trigonal Ir3ZrY2 [P-3m1] / PET-OMat-S (machine-learned potential) / elastic stiffness constant C11 198.3 GPa / elastic stiffness constant C12 132.3 GPa / elastic stiffness constant C13 107.7 GPa / elastic stiffness constant C33 189.2 GPa / elastic stiffness constant C44 9.51 GPa
orthorhombic ordered Ba0.5Sr0.5Ru2P2 [Cmmm] / r²SCAN+SOC / formation energy from the elements -1.05 eV atom⁻¹
tetragonal ZnCu2V [P4/mmm] / PBEsol / product of resistivity and electron mean free path, averaged over directions 6.888 10⁻¹⁶ Ω m² / ρλ figure of merit for basal-plane transport 5.595 10⁻¹⁶ Ω m² / out-of-plane (c-axis) ρλ product 12.81 10⁻¹⁶ Ω m² / Hill-averaged Poisson ratio 0.340 / longitudinal wave speed c_L in a polycrystal 5.351 km/s / aggregate shear-wave velocity V_S 2.636 km/s
trigonal Y2LaNO2 [P-3m1] / LDA / formation energy from the elements -2.97 eV atom⁻¹
monoclinic ordered In0.8Al0.2Sb0.6P0.4 [Cm] / r²SCAN+D3(BJ) / calculated band gap 0.50 eV
MgCd2S2Se [Imm2], at 2 GPa / r²SCAN / lowest ω_opt(Γ) (< 0 if imaginary) 47.00 1/cm
monoclinic Bi3SbO2Se4 [Cm] / r²SCAN / lattice parameter along the a axis 15.70 Å / lattice parameter b 4.015 Å / length of lattice vector c 7.968 Å / ρ 7.251 g/cm³ / average distance from each atom to its closest neighbor 2.441 Å / lattice angle β of the conventional cell 90.63 degrees
CNH6F [R3m], +0.5% biaxial strain in the (0001) plane / LDA / average volume per atom 7.6 A^3/atom
monoclinic Zn2CdSeTe2 [P2], +2.4% [010] uniaxial strain / Stillinger-Weber (force field) (remark: doubtful: it relaxed to a cell whose proportions differ from the given one's by over 8%; without LO-TO splitting) / maximum zone-center phonon frequency (no LO-TO splitting) 266 1/cm
monoclinic InCoO4 [P21/c] / HSE06 (remark: doubtful) / calculated band gap 0.75 eV
MgB2GeO6 [R-3] / LDA / hole eff. mass (directional harmonic avg.) 1.418 m0
tetragonal ZnCuAgSiS4 [I-4] / PBEsol / average electron effective mass 0.19 m0